C at the asymmetric 61.9° grain boundary (1 -5 5)/(-7 -1 1) (Σ17) in fluorite CoSi2 (lowest arrangement found, 3.96 solute atoms per nm²) was studied in RPBE (remark: not checked against measurements; a lower structure may exist), where its total segregation energy divided by the number of solute atoms (from the most stable site in bulk CoSi₂, negative if bound) equals -1.22 eV.